Within r²SCAN+rVV10, cubic Ba₂AgAs [Fm3̄m, no. 225] is found to have a single-axis rms displacement u_rms (Ba, 0 K) of 0.044 Å, a single-axis rms displacement u_rms (Ag, 0 K) of 0.053 Å and a single-axis rms displacement u_rms (As, 0 K) of 0.049 Å.

Within r2SCAN, Heusler MgNi₂Sn is found to have a single-axis rms displacement u_rms (Mg, 0 K) of 0.053 Å, a single-axis rms displacement u_rms (Ni, 0 K) of 0.049 Å and a single-axis rms displacement u_rms (Sn, 0 K) of 0.035 Å.

Within r²SCAN+rVV10, stannite Cu₂CdGeTe₄ is found to have a single-axis rms displacement u_rms (Cu, 0 K) of 0.053 Å, a single-axis rms displacement u_rms (Cd, 0 K) of 0.047 Å, a single-axis rms displacement u_rms (Ge, 0 K) of 0.043 Å and a single-axis rms displacement u_rms (Te, 0 K) of 0.040 Å.

Within r2SCAN, hexagonal Ni₃In is found to have a single-axis rms displacement u_rms (Ni, 0 K) of 0.042 Å and a single-axis rms displacement u_rms (In, 0 K) of 0.034 Å.

Ba2PbB6O12 [R-3c] was studied in r2SCAN, where its single-axis rms displacement u_rms (Ba, 0 K) equals 0.040 Å, its single-axis rms displacement u_rms (Pb, 0 K) equals 0.036 Å, its single-axis rms displacement u_rms (B, 0 K) equals 0.059 Å and its single-axis rms displacement u_rms (O, 0 K) equals 0.066 Å.

half-Heusler LiAlSi was studied in r2SCAN, where its single-axis rms displacement u_rms (Li, 0 K) equals 0.088 Å, its single-axis rms displacement u_rms (Al, 0 K) equals 0.052 Å and its single-axis rms displacement u_rms (Si, 0 K) equals 0.050 Å.

ZnSb2F12 [P-1] was studied in r²SCAN+rVV10, where its single-axis rms displacement u_rms (Zn, 0 K) equals 0.045 Å, its single-axis rms displacement u_rms (Sb, 0 K) equals 0.036 Å and its single-axis rms displacement u_rms (F, 0 K) equals 0.066 Å.

Within r²SCAN+U, cubic CsNi₂F₆ [Fd3̄m, no. 227] is found to have a single-axis rms displacement u_rms (Cs, 0 K) of 0.052 Å, a single-axis rms displacement u_rms (Ni, 0 K) of 0.038 Å and a single-axis rms displacement u_rms (F, 0 K) of 0.067 Å.

ZrFe4P2 [P42/mnm] was studied in r2SCAN, where its single-axis rms displacement u_rms (Zr, 0 K) equals 0.038 Å, its single-axis rms displacement u_rms (Fe, 0 K) equals 0.043 Å and its single-axis rms displacement u_rms (P, 0 K) equals 0.047 Å.

tetragonal Fe₅Ni₄ [I4/mmm, no. 139] was studied in r2SCAN, where its single-axis rms displacement u_rms (Fe, 0 K) equals 0.040 Å and its single-axis rms displacement u_rms (Ni, 0 K) equals 0.041 Å.

Within r²SCAN+U, monoclinic Ba₃MgMo₂O₉ [C2, no. 5] is found to have a single-axis rms displacement u_rms (Ba, 0 K) of 0.035 Å, a single-axis rms displacement u_rms (Mg, 0 K) of 0.050 Å, a single-axis rms displacement u_rms (Mo, 0 K) of 0.030 Å and a single-axis rms displacement u_rms (O, 0 K) of 0.058 Å.

Within r2SCAN, L12 CuAu₃ is found to have a single-axis rms displacement u_rms (Cu, 0 K) of 0.052 Å and a single-axis rms displacement u_rms (Au, 0 K) of 0.034 Å.